Calculated properties

formula	space group	functional	result
ordered In0.25Ga0.75Se	P6_3mc	r2SCAN+rVV10	zz component of the In electric-field-gradient tensor in its principal axis system -14.4 ×10²¹ V/m²; quadrupole asymmetry parameter for indium 0.00; size of the In NMR quadrupolar coupling CQ 269 MHz; highest nuclear quadrupole resonance frequency of indium 44.9 MHz
Fe3Ge	I4/mmm	DFT-r2SCAN	zz component of the Ge electric-field-gradient tensor in its principal axis system 0.57 ×10²¹ V/m²; quadrupole asymmetry parameter for germanium 0.00; size of the Ge NMR quadrupolar coupling CQ 2.72 MHz; highest nuclear quadrupole resonance frequency of germanium 0.454 MHz
RaCa2(CO3)2F2	Cmcm	DFT-r2SCAN	zz component of the C electric-field-gradient tensor in its principal axis system 3.07 ×10²¹ V/m²; quadrupole asymmetry parameter for carbon 0.05; zz component of the F electric-field-gradient tensor in its principal axis system -0.85 ×10²¹ V/m²; quadrupole asymmetry parameter for fluorine 0.45
BaCoIrGe2	I-4m2	DFT-r2SCAN	zz component of the Ba electric-field-gradient tensor in its principal axis system -12.1 ×10²¹ V/m²; quadrupole asymmetry parameter for barium 0.02; size of the Ba NMR quadrupolar coupling CQ 68.9 MHz; highest nuclear quadrupole resonance frequency of barium 34.5 MHz; zz component of the Co electric-field-gradient tensor in its principal axis system -3.23 ×10²¹ V/m²; quadrupole asymmetry parameter for cobalt 0.04
CaY2O4	Cmcm	DFT-r2SCAN	zz component of the Ca electric-field-gradient tensor in its principal axis system 3.82 ×10²¹ V/m²; quadrupole asymmetry parameter for calcium 0.63; size of the Ca NMR quadrupolar coupling CQ 3.76 MHz; highest nuclear quadrupole resonance frequency of calcium 0.773 MHz; zz component of the Y electric-field-gradient tensor in its principal axis system -6.15 ×10²¹ V/m²; quadrupole asymmetry parameter for yttrium 0.71
HfNbP	Pnma	DFT-r2SCAN	zz component of the Hf electric-field-gradient tensor in its principal axis system 2.29 ×10²¹ V/m²; quadrupole asymmetry parameter for hafnium 0.77; size of the Hf NMR quadrupolar coupling CQ 187 MHz; highest nuclear quadrupole resonance frequency of hafnium 37.5 MHz; zz component of the Nb electric-field-gradient tensor in its principal axis system -4.33 ×10²¹ V/m²; quadrupole asymmetry parameter for niobium 0.02
CoZn4	I4/m	DFT-r2SCAN	zz component of the Co electric-field-gradient tensor in its principal axis system 3.89 ×10²¹ V/m²; quadrupole asymmetry parameter for cobalt 0.00; size of the Co NMR quadrupolar coupling CQ 39.5 MHz; highest nuclear quadrupole resonance frequency of cobalt 8.47 MHz; zz component of the Zn electric-field-gradient tensor in its principal axis system -3.55 ×10²¹ V/m²; quadrupole asymmetry parameter for zinc 0.87
MgTi5In2	Amm2	DFT-r2SCAN	zz component of the Mg electric-field-gradient tensor in its principal axis system -0.86 ×10²¹ V/m²; quadrupole asymmetry parameter for magnesium 0.68; size of the Mg NMR quadrupolar coupling CQ 4.15 MHz; highest nuclear quadrupole resonance frequency of magnesium 1.16 MHz